Calculated properties

- fluorite-type lanthanum dihydride, +1.5% [001] uniaxial strain, lateral dimensions fixed: PBEsol mean nearest-neighbour distance 2.435 Å, shortest H–X distance (X in the first shell) 2.435 Å, longest H bond length in the first coordination shell 2.435 Å
- InScO3 (R-3), lattice parameters set to InGaO3 values: PBEsol static dielectric constant κ 12.9